First-principles data

DFT-PBEsol run on Ge2SnS4 (space group C2/m) finished: average volume per atom = 21.8 A^3/atom